When Hf3Rb4Se14 (space group C2/c, No. 15) is calculated with r2SCAN+rVV10, the formation energy is -1.15 eV/atom. When Na2AsH (space group Cmcm, No. 63) is calculated with DFT (r2SCAN), the formation energy is -0.44 eV/atom. When BiSrCsO3 (space group P3, No. 143) is calculated with DFT (r2SCAN), the formation energy is -1.98 eV/atom. We ran r2SCAN+rVV10 on NiTe (space group P4/nmm, No. 129) and found that its formation energy is -0.17 eV/atom. Measurements on NiTe (NiAs type, P63/mmc) find a formation enthalpy of -8.52 kcal/mol, or -0.185 eV/atom (298 K). When In4Tl4PtSr2 (space group P4/mmm, No. 123) is calculated with DFT (r2SCAN), the formation energy is -0.42 eV/atom. We ran DFT (r2SCAN) on Th2SiP6O21 (space group P63/m, No. 176) and found that its formation energy is -2.81 eV/atom. We ran DFT (r2SCAN) on RhCoMgO4 (space group Imma, No. 74) and found that its formation energy is -1.66 eV/atom. When perovskite-type Rh3YB (space group Pm-3m, No. 221) is calculated with DFT (r2SCAN), the formation energy is -0.83 eV/atom. We ran r2SCAN+rVV10 on Cu3K3P2 (space group Cmcm, No. 63) and found that its formation energy is -0.37 eV/atom. When KBCH6 (space group R3m, No. 160) is calculated with DFT (r2SCAN), the formation energy is -0.34 eV/atom. When KAuSe2H2 (space group C2, No. 5) is calculated with r2SCAN+rVV10, the formation energy is -0.39 eV/atom. When CdAs2 (space group I4122) is calculated with hybrid DFT (HSE06), the formation energy is -0.13 eV/atom. Measurements on CdAs2 (I4122) find a formation enthalpy of -4.2 kcal/mol (298 K).